Computed values

## beta-Si3N4 (0001) (clean surface), surface Si atom (bonded to 3 N, and to O of the adsorbate; 0.2 Å below the adsorbate-free surface's top heavy atom; one of 2 alike) beside intact adsorbed dicobalt hexacarbonyl tert-butylacetylene, adsorbed at an areal density of 0.67/nm²
r²SCAN ΔSCF on r²SCAN+rVV10 geometries results
remark: its lab check passed, but had no case like this; the surface is metastable, as it has a lower form; partly dissociated, with a bond stretched by over 18%; at best metastable, as a reacted form is lower; a bond of the surface opens
core-level Si 2p3/2 binding energy (from the vacuum level of the adsorbate-free surface, calibrated to one measured line): 106.60 eV
core-level Si 2p3/2 binding-energy shift (relative to the substrate's own line): -0.21 eV
initial-state part of the Si 2p3/2 shift (relative to the substrate's own line): -0.28 eV
final-state (screening) part of the Si 2p3/2 shift (relative to the substrate's own line): 0.07 eV

## (111) face of silicon with one OH grafted onto each outermost silicon atom, band of the bend of OH bonded to Si (mixed with the Si-O stretch of OH bonded to Si; motion of the slab's own bonds; 5 modes per cell) at the reacting site after the step O-H* + HfCl4 → O-HfCl3* + HCl, cell covering 1.2 square nanometres
r²SCAN+rVV10 results
remark: an idealized termination; the product may have lower forms
harmonic wavenumber of the band's lowest mode: 888 cm-1
harmonic wavenumber of the band's highest mode: 937 cm-1
harmonic wavenumber (as seen by a field normal to the surface): 932 cm-1
harmonic wavenumber (as seen by a field parallel to the surface): 905 cm-1